Calculated properties

crystal	space group	functional	result	expt.
V3IrB4	I-4m2	phonons alone in PBEsol, at 300 K	electron MFP at room temperature 3.4 nm	-
Pd<sub>2</sub>SbTe	P-6m2	PBEsol, quasi-harmonic to first order	α<sub>L</sub> (directional mean, 300 K, PBEsol) 12.1 ×10⁻⁶ K⁻¹; PBEsol mean coefficient of linear thermal expansion (CLTE) between 300 and 1000 K 12.4 ×10⁻⁶ K⁻¹; PBEsol Grüneisen parameter γ at room temperature 2.14; PBEsol thermal pressure coefficient at room temperature 4.23 MPa/K	-
LiCaScN<sub>2</sub>	P3m1	G₀W₀@r2SCAN	lowest direct E<sub>g</sub>^QP (G0W0 from r2SCAN) 4.25 eV; energy difference between the lowest direct and fundamental quasiparticle gaps (G₀W₀, r²SCAN starting point) 0.40 eV	-
CaAs<sub>3</sub>	C2/m	r²SCAN	spectral bandwidth of optical hyperbolicity 0.00 eV; CIELAB chroma 4; CIELAB L* 70; colour coordinate a* 0.00; yellowness (b*) -4; flat-surface solar absorptance 60 %	-
LiCaSb	Pnma	r2SCAN+rVV10	static k value 16.4	-
Hg<sub>2</sub>WO<sub>4</sub>	C2/c	r2SCAN+rVV10	electron density-of-states effective mass 1.75 mₑ; lightest principal electron mass 0.25 mₑ; electron effective mass in the heaviest direction 2.92 mₑ; energy separation to the next conduction band at the CBM 0.35 eV; valence-band DOS effective mass 1.17 mₑ; effective hole mass m<sub>h</sub>* along the direction of smallest mass 0.40 mₑ	-
Sr<sub>4</sub>I<sub>5</sub>F<sub>3</sub>	P-62m	HSE	calculated smallest direct gap 4.31 eV	-
MgWO<sub>4</sub>	C2/m	HSE	calculated smallest direct gap 5.40 eV	MgWO4 (wolframite, P2/c): band gap 4.06 eV (direct, optical absorption)